Simulation summary

| formula | space group | system | functional | result |
|---|---|---|---|---|
| TiGaSn | P4/nmm | - | r²SCAN | V/N 19 Å^3/atom |
| MgLa2GeO6 | Fdd2 | - | r²SCAN | V/N 12 Å^3/atom |
| PdHoAs | Pnma | - | r²SCAN | heat of formation -1.3 eV per atom |
| Ir3ScB | Pm-3m | - | r²SCAN | magnetization M 0.0 μ_B/atom |
| Sn2Ti | P4/mmm | - | r²SCAN | density 7.13 g/cm³; cohesive energy 3.94 eV per atom; density of states at the Fermi energy 0.341 per eV per atom |
| CsRaAs | F-43m | - | r²SCAN | shear elastic modulus 7 GPa; Young's modulus of elasticity 18 GPa |
| Bi2Ti2Ba(103) surface | I4/mmm | - | r²SCAN | work function 3.4 eV |
| Cr2Mo3N6 | Cm | - | r²SCAN | bulk elastic modulus 278 GPa |
| Al2MoTi3 | P4/mmm | - | r²SCAN | shear elastic modulus 56.4 GPa; Young's modulus of elasticity 148 GPa |
| SnPdFeGeS4 | P1 | - | r2SCAN+rVV10 | heat of formation -0.3 eV per atom |
| Fe3Mn4Sb3 | P-3m1 | - | r2SCAN+rVV10 | density 7.12 g/cm³; decomposition energy ΔE_d (compound minus competing phases) 36 meV/atom; cohesive energy 3.81 eV per atom; density of states at the Fermi energy 0.57 per eV per atom |
| Ti2MnNiN4 | P3m1 | - | r²SCAN | calculated band-gap energy 0.0 eV |
| CrSc2S4 | I41/amd | - | r²SCAN | shear elastic modulus 26 GPa; Young's modulus of elasticity 68 GPa |
| Cu2MnTiO6 | P-1 | - | r2SCAN+U | heat of formation -1.8 eV per atom |
| Mo4BaSb12 | Im-3 | - | r²SCAN | magnetization M 0.6 μ_B/atom |
| BePbF6 | P-1 | - | r²SCAN | density 5.22 g/cm³; cohesive energy 4.07 eV per atom |
| IrBaO4 | P1 | - | r²SCAN | site magnetic moment (max.) 0.93 Bohr magnetons; net magnetization 0.00 T |
| HfTh2O6 | P21/c | - | HSE | calculated direct band gap 6.23 eV |
| CuPtHf(011) surface | Cmcm | - | r²SCAN | work function 3.8 eV |
| RuHoB2(112) surface | Pnma | - | r²SCAN | surface energy γ 2.2 J/m² |
| BaCl2(11-20) surface | R-3m | - | r2SCAN+rVV10 | ionization energy 7.0 eV |
| Mn2Be2Zn9As2Te10 | P-4m2 | transition: Curie | HSE06 fit to orders | mean-field Curie temperature from HSE06 energy mapping 1042 K; paramagnetic Curie temperature θ_p by energy-mapping analysis with HSE06 -1987 K; magnon band width W_mag (HSE06 fit to spin configurations) 116 meV |
| Nb3Hf5 | P3m1 | - | r²SCAN | calculated band-gap energy 0.0 eV |
| FeBa2N | I4/mcm | - | r²SCAN | heat of formation -0.4 eV per atom |